| Formula | Symmetry | Functional | Result |
|---|---|---|---|
| Al3Ni3PtCo | P4mm, tetragonal | DFT-HSE06 | heat of formation -0.51 eV per atom |
| Ti6IrPt | Pm-3 | SevenNet-l3i5 (machine-learned potential) | lowest ω_opt(Γ) (< 0 if imaginary) 90.19 1/cm |
| C10H6Br2CuI4N2 | P-1 | r2SCAN+D3(BJ) | calculated VBM–CBM gap 1.15 eV |
| ZnAu4Hf | F-43m, cubic | DFT-r2SCAN | heat of formation 0.02 eV per atom |